First-principles data

Task: estimate the band alignment (HSE06, as a correction to r2SCAN) result for a (100)-oriented surface of yttrium oxyorthogermanate (Y₂GeO₅) [C2/c, no. 15] (remark: about 0.7 eV more on a face of like energy).
Answer: barrier for holes from InP by HSE06 1.53 eV and limiting barrier from InP by HSE06 at the most stable face 1.53 eV

Task: estimate the r2SCAN+rVV10 result for CeZr6O14 [Pmm2].
Answer: elongation of the equilibrium shape 1.03, flatness of the equilibrium shape 1.062 and sphericity of the equilibrium shape 0.90

Task: estimate the DFT-r2SCAN result for interstitial B in Mo2AlC MAX phase [P63/mmc].
Answer: binding energy of one added B atom -1.49 eV, volume that one added B atom takes up 9.1 Å³ and change of the cell's net moment with one B atom added 0.00 μB

Task: estimate the DFT-HSE06 result for Mn₂CrO₄ [C2/c, no. 15].
Answer: calculated least direct gap 2.87 eV, density 4.93 g/cm³ and energy above competing phases 10 meV/atom